Simulation summary

Task: estimate the GGA-PBE result for HgMg2SeTe2 in I-4m2 (keeping the HgCd2SeTe2 lattice).
Answer: polycrystalline shear modulus in the Voigt-Reuss-Hill approximation 13.97 GPa, E_VRH 36.19 GPa, second-order elastic constant C11 52.77 GPa, second-order elastic constant C12 14.11 GPa and second-order elastic constant C13 23.29 GPa

Q: What does MACE-MPA-0 (machine-learned potential) give for TaRuSe4 in P2_1/c?
A: The polycrystalline shear modulus in the Voigt-Reuss-Hill approximation is 50.13 GPa, the E_VRH is 133.8 GPa, the ν_VRH is 0.335, the polycrystalline P-wave velocity is 4.910 km/s, the transverse elastic wave velocity in the polycrystal is 2.447 km/s and the Debye temperature from elastic constants is 302.3 K.

Q: What does MACE-MPA-0+D3(BJ) (machine-learned potential) give for lead metagermanate in Cmcm?
A: The polycrystalline shear modulus in the Voigt-Reuss-Hill approximation is 60.32 GPa, the E_VRH is 153.7 GPa and the ν_VRH is 0.274.

Task: estimate the PET-OMat-S (machine-learned potential) result for Al6N5Sb in Cm.
Answer: polycrystalline shear modulus in the Voigt-Reuss-Hill approximation 65.05 GPa, E_VRH 159.9 GPa, ν_VRH 0.229, polycrystalline P-wave velocity 7.017 km/s, transverse elastic wave velocity in the polycrystal 4.159 km/s and Debye temperature from elastic constants 583.0 K

Q: What does PET-OMAD-S (machine-learned potential) give for CuAl3 in Pm-3m?
A: The polycrystalline shear modulus in the Voigt-Reuss-Hill approximation is 33.77 GPa, the E_VRH is 89.42 GPa, the relative energy vs. the C2/m polymorph is 6.99 meV/atom, the ν_VRH is 0.324, the polycrystalline P-wave velocity is 5.638 km/s and the transverse elastic wave velocity in the polycrystal is 2.878 km/s.

Task: estimate the SevenNet-l3i5 (machine-learned potential) result for YInTeSe in R3m.
Answer: polycrystalline shear modulus in the Voigt-Reuss-Hill approximation 10.76 GPa, E_VRH 28.21 GPa, second-order elastic constant C11 48.00 GPa, second-order elastic constant C12 16.30 GPa, second-order elastic constant C13 17.11 GPa and second-order elastic constant C33 31.25 GPa

Task: estimate the SevenNet-l3i5 (machine-learned potential) result for Pd3Bi2O2 in R-3m.
Answer: polycrystalline shear modulus in the Voigt-Reuss-Hill approximation 21.71 GPa, E_VRH 60.08 GPa, second-order elastic constant C11 117.1 GPa, second-order elastic constant C12 84.21 GPa, second-order elastic constant C13 67.93 GPa and second-order elastic constant C33 107.5 GPa

Q: What does PET-OMat-S (machine-learned potential) give for PdPtNi6 in Pmm2?
A: The polycrystalline shear modulus in the Voigt-Reuss-Hill approximation is 63.45 GPa and the E_VRH is 171.9 GPa.

Q: What does rVV10 give for GeSb2S4 in R3m?
A: The polycrystalline shear modulus in the Voigt-Reuss-Hill approximation is 23.13 GPa, the E_VRH is 58.09 GPa, the second-order elastic constant C11 is 91.19 GPa, the second-order elastic constant C12 is 31.14 GPa and the second-order elastic constant C13 is 24.09 GPa.

Task: estimate the MACE-MPA-0 (machine-learned potential) result for KScRu2O6 in P4/mmm.
Answer: polycrystalline shear modulus in the Voigt-Reuss-Hill approximation 20.82 GPa, E_VRH 60.22 GPa, second-order elastic constant C11 232.7 GPa, second-order elastic constant C12 145.5 GPa, second-order elastic constant C13 146.3 GPa and second-order elastic constant C33 386.0 GPa

Task: estimate the GGA-PBE result for rock-salt germanium(II) selenide in Fm-3m.
Answer: polycrystalline shear modulus in the Voigt-Reuss-Hill approximation 45.29 GPa, E_VRH 108.1 GPa, second-order elastic constant C11 161.5 GPa, second-order elastic constant C12 7.41 GPa, second-order elastic constant C44 31.26 GPa and ν_VRH 0.193

Task: estimate the SevenNet-l3i5 (machine-learned potential) result for La2FeAlO6 in Fm-3m.
Answer: polycrystalline shear modulus in the Voigt-Reuss-Hill approximation 90.18 GPa, E_VRH 209.5 GPa, second-order elastic constant C11 200.5 GPa, second-order elastic constant C12 54.39 GPa, second-order elastic constant C44 103.8 GPa and ν_VRH 0.161